Calculated properties

When the etch step (*O)3Si(NH2) + H2O(g) → (*O)3Si(OH) + NH3(g) (H2O replacing NH2) on α-cristobalite SiO₂(101) with a surface NH₂ density of 4.9 nm⁻² (in-plane cell area of 1.63 nm²) is calculated with rev-vdW-DF2//r2SCAN+rVV10 (remark: not checked against measurements; a better way to the gas may need less; the surface is metastable, as it has a lower form), the desorption energy E_des of the volatile product is 0.26 eV.